With r2SCAN+rVV10, we obtain for an unsupported 12-cation-layer Hf0.5Zr0.5O2 (201) slab cleaved from the antipolar Pbca phase (indexed on a 10.0 × 5.2 × 5.1 Å cell, Hf and Zr in alternate planes, bare) (remark: not checked against measurements) a surface stress along the 5.24 Å cell edge (tensile positive) of -1.02 N/m, an in-plane surface stress normal to the 5.24 Å lattice vector (positive = tensile) of 7.30 N/m and an absolute value of the shear surface stress τxy with x parallel to the 5.24 Å lattice vector of 0.00 N/m.